Simulation summary

## Ba₂MgUO₆ [Fm-3m], (111) biaxial strain, ε = +2%
r²SCANh results
calculated energy band gap: 3.28 eV